Computed values

DFT (r2SCAN) predicts that Y$_4$MgAu (F-43m, no. 216) has a calculated E$_g$ of 0.0 eV.